Computed values

I4/mmm TiAl3(112) deposited on Fm-3m CaF2(110) | r²SCAN+rVV10 | shortest nearest-neighbour distance across the interface: 1.95 Å | interface dipole potential: 2.24 eV
Pm-3m Ba3SnO(100) deposited on Fm-3m NaCl(100) | r²SCAN+rVV10 | shortest nearest-neighbour distance across the interface: 2.60 Å | interface dipole potential: 0.892 eV
Fm-3m PbF2(110) deposited on Cmc21 BaZnF4(010) | r²SCAN+rVV10 | W_sep: 0.784 J/m^2 | shortest nearest-neighbour distance across the interface: 2.47 Å | interface dipole potential: -0.547 eV
film of Pnma PdSi(101) on Fm-3m NaBr(100), coincidence cell 2 | r²SCAN+rVV10 with HSE06 band edges (remark: this method failed a lab check: a barrier's change between two metals on one substrate) | n-type barrier height: 2.30 eV | p-type barrier height: 3.04 eV
P63/mmc V2AlC(0001) deposited on F-43m ZnS(110), coincidence cell 3 | r²SCAN+rVV10 | shortest nearest-neighbour distance across the interface: 2.29 Å | interface dipole potential: 0.614 eV
PtO2 on PdS2 | r²SCAN+rVV10 | binding energy E_b: 16.9 meV Å⁻² | van der Waals gap: 2.84 Å | interface dipole energy: 0.245 eV
Pm-3m SrHg(100) deposited on Fm-3m LiF(100) | r²SCAN+rVV10 (remark: this method failed a lab check: work of separation) | W_sep: 0.281 J/m^2
hexagonal Ta2Ni3Be in P63/mmc | r2SCAN | mean atomic volume: 12.2 Å^3/atom
Pm-3n W(100) deposited on Fm-3m MgS(100) | r²SCAN+rVV10 | shortest nearest-neighbour distance across the interface: 2.46 Å | interface dipole potential: 1.45 eV
film of R-3m PtCoO2(01-12) on C2/m Ga2O3(100) | r²SCAN+rVV10 with HSE06 band edges (remark: this method failed a lab check: a barrier's change between two metals on one substrate) | n-type barrier height: 0.789 eV | p-type barrier height: 3.38 eV
Fm-3m NaBr(110)/I-42d AgAlSe2(101) heterointerface | r²SCAN+rVV10 with HSE06 band edges | valence band discontinuity ΔE_v (positive if higher in NaBr): -2.20 eV | conduction band discontinuity ΔE_c (positive if higher in NaBr): 0.822 eV
film of Ti on InAs(110) | r²SCAN with HSE06 band edges (remark: this method failed a lab check: a barrier's change between two contacts on one III–V crystal; this method failed a lab check: a barrier's change between two nitrides or other such compounds on Si or Ge) | n-type barrier height: -0.386 eV | p-type barrier height: 0.635 eV
F-43m ZnSe(110) on I-42m Cu2ZnGeSe4(101), fit 3 | r²SCAN+rVV10 with HSE06 band edges | valence band discontinuity ΔE_v (positive if higher in ZnSe): -0.927 eV | conduction band discontinuity ΔE_c (positive if higher in ZnSe): 0.619 eV
P-3m1 MgO2H2(0001) on P3221 SiO2(10-10) | r²SCAN+rVV10 | shortest nearest-neighbour distance across the interface: 1.44 Å
P41212 SiO2(001) deposited on P63/mmc InSe(0001) | r²SCAN+rVV10 | W_sep: 0.602 J/m^2 | shortest nearest-neighbour distance across the interface: 2.18 Å | interface dipole potential: 2.44 eV
P42/mnm SnO2(110) on P42/mnm MgSb2O6(001), fit 2 | r²SCAN+rVV10 | W_sep: 1.94 J/m^2 | shortest nearest-neighbour distance across the interface: 2.01 Å | interface dipole potential: 0.386 eV
In gate electrode on Al2O3 | r²SCAN with HSE06 band edges (remark: a learned potential made the glass; doubtful) | p-type barrier height: 4.50 eV
Fm-3m LiCl(100)/P2/c Lu2WO6(101) heterointerface | r²SCAN+rVV10 with HSE06 band edges | valence band discontinuity ΔE_v (positive if higher in LiCl): 0.116 eV | conduction band discontinuity ΔE_c (positive if higher in LiCl): 3.27 eV
P63/mmc Ru(10-10) on Fm-3m BaF2(111), fit 2 | r²SCAN+rVV10 with HSE06 band edges (remark: this method failed a lab check: a barrier's change between two metals on one substrate) | n-type barrier height: 3.02 eV | p-type barrier height: 5.81 eV
trigonal LiSi2N3 in P31 | G0W0 from r²SCAN | computed lowest direct G₀W₀ quasiparticle gap including SOC: 7.44 eV | computed direct QP gap minus fundamental QP gap (G_0W_0, SOC included): 0.00 eV
P63mc AlN(10-10) on P63/mmc AgAlO2(11-20) | r²SCAN+rVV10 with HSE06 band edges | valence band discontinuity ΔE_v (positive if higher in AlN): -0.0403 eV | conduction band discontinuity ΔE_c (positive if higher in AlN): 2.73 eV
Ho on ZnS(110) | r2SCAN | specific interface energy γ_i: -4.70 J/m^2
junction between In0.3125Ga0.6875As0.75Sb0.25 and GaAs0.5625Sb0.4375 (substrate: InP(001)) | HSE06 with spin–orbit coupling | conduction band discontinuity ΔE_c (positive if higher in GaAs0.5625Sb0.4375): 0.274 eV | valence band discontinuity ΔE_v (positive if higher in In0.3125Ga0.6875As0.75Sb0.25): -0.0788 eV | computed band gap E_g of In0.3125Ga0.6875As0.75Sb0.25: 0.495 eV | computed band gap E_g of GaAs0.5625Sb0.4375: 0.690 eV
TiN(001) on Sc2Si2O7(111) (thortveitite structure) | r²SCAN+rVV10 (remark: this method failed a lab check: a work of adhesion's change between two substrates) | W_sep: 1.01 J/m^2 | interfacial work of adhesion (bounded above by 2γ of the metal): 1.01 J/m^2 | wetting angle: 116 deg